Formula, System, Functional, Remark, Result
"C adatom dangling bond above a second-layer C, backed by three Si, near the nitrided SiO₂/4H-SiC interface on the polar faces", "0.5 Å into the amorphous SiO2 from interface 1, the Si face, (0001), of 4H-SiC against nitrided SiO2, total charge 0, reaction: C-H → bare C + H in a nearby bond", HISS, "one path at one site in one model; the climb out of an intermediate well exceeds this barrier; more than one step, with one saddle converged; a lower spin state wasn't relaxed; the same calculation in HSE06 missed its lab check", reverse energy barrier 0.58 eV
"stepped Si(001)-(2×1) with nonrebonded SB steps, H-terminated except at the reaction site", "reaction BH2* + H* → BH* + H2(g) (elimination from an adsorbed fragment; the group's H leaves with the other site's H) at two neighbouring atoms of a step's edge (Si-BH2 and Si-H), periodic surface cell, 4.73 nm²", rev-vdW-DF2//r²SCAN+rVV10, not checked against measurements; a spin crossing wasn't calculated; other bonds change too; the path's product lies well above the lowest, "energy barrier of the reverse surface reaction, from adsorbed products 0.08 eV"
"Ge(100)-(2×1), with one H on each dimer atom", "etch step Br(g) → Br (on its neighbour Ge), with none of the surface's bonds parted (the first reaction of Br• near the Ge-Ge back bond of (*Ge)GeBr3; once the site has reacted with 2 HBr), 1.28 nm² cell", RPBE//r²SCAN+rVV10, r2SCAN+rVV10 missed its lab check on barriers; a barrierless path may exist; a lower path may exist; another bond may react more easily; its electronic state is in doubt; semilocal DFT tends to lower or remove radicals' barriers; the etchant has already bound at the start; the saddle covers only part of the step; the saddle may be that of another motion, "reverse activation barrier, E_a,rev 0.17 eV"
a Ga dangling bond (backed by two As and one O) near the interface of Al2O3 on cation-terminated In0.5Ga0.5As(001), "0.5 Å into the In0.5Ga0.5As from interface 2, the lower cation-terminated (001) face of In0.5Ga0.5As against Al2O3, total charge 0, reaction: Ga-F + H2O → Ga-OH + HF", HSE06, "one path at one site in one model; an end point may not be fully relaxed; more than one step, with one saddle converged; the path dips below its end; not checked against measurements", reverse energy barrier 0.65 eV
α-cristobalite SiO2(101) with 4.9 single silanols per nm², "etch step (*O)3SiF + HCl(g) + NH3(g) → (*O)2SiClF + *OH + NH3(g) (HCl breaking the Si-O back bond, with NH3 as the proton's relay), 1.63 nm² cell", HSE06-D3(BJ)//r²SCAN+rVV10, r2SCAN+rVV10 missed its lab check on barriers; a higher saddle may lie on the way; the product is barely a minimum; the saddle covers only a later part of the step; the saddle covers only part of the step, "backward activation energy E_a,b (adsorbed products as reference) 0.04 eV"
clean Si(001)-(2×1) surface, "reaction BH3(g) → BH2* + H* (dissociative adsorption; BH2 goes to the Ge atom and H to the Si atom) at neighbouring atoms of two dimers in one row (bare Si and bare Ge), periodic surface cell, 2.36 nm²", rev-vdW-DF2//r²SCAN+rVV10, r2SCAN+rVV10 missed its lab check on barriers; a higher saddle may lie on the way; the saddle covers only a later part of the step; the saddle covers only part of the step, barrier for the reverse reaction 0.32 eV